First-principles data

crystal; symmetry; functional; electronic permittivity by r2SCAN
Ag2InGaSe4; I-4; DFT-r2SCAN; 8.03
CuCdGaS3; C2221; DFT-r2SCAN; 6.92
ZnGaAlO4; Imma; DFT-r2SCAN; 3.53
monoclinic BiScO3; -; DFT-r2SCAN; 5.27
Ga2GeSe; I-42d; DFT-r2SCAN; 12.11
Ba3Ta2O8; R-3m; DFT-r2SCAN; 3.46
BaZnAsF; P4/nmm; DFT-r2SCAN; 6.95
γ-Y2Si2O7; -; DFT-r2SCAN; 3.09
zircon-type ScAsO4; I41/amd; DFT-r2SCAN; 3.84
CuGa3As2Te2; P-4m2; DFT-r2SCAN; 12.58
Ag2GaAlTe4; I-4; DFT-r2SCAN; 8.67
wurtzite-stannite Cu2CdGeS4; Pmn21; DFT-r2SCAN; 7.82
GeF4; I-43m; DFT-r2SCAN; 1.93
CaBiO2I; I4mm; DFT-r2SCAN; 5.12
ReO3-type ScF3; -; DFT-r2SCAN; 2.12
Ca2NI; P63/mmc; DFT-r2SCAN; 5.20